Computed values

- ordered Cd₂SnSe₁.₅S₂.₅ (Pm): r²SCAN m_e* 0.22 m₀
- InGa3Te2Se2 (Cm): MS0 m_e* 0.13 m₀
- lithium aluminum selenide LiAlSe₂ (I-42d): HSE m_e* 0.39 m₀
- Zr2N2O (I4/mmm): HISS (remark: doubtful) m_e* 0.37 m₀
- KNa4I5 (Immm): TASK m_e* 0.35 m₀
- strontium zinc bismuth hydride SrZnBiH (P3m1): r2SCAN+D4 m_e* 0.07 m₀
- silver mercury bromide Ag₂HgBr₄ (I-4): r²SCAN m_e* 0.30 m₀
- ordered PbHgSe₀.₅S₁.₅ (P3m1): r²SCAN m_e* 0.19 m₀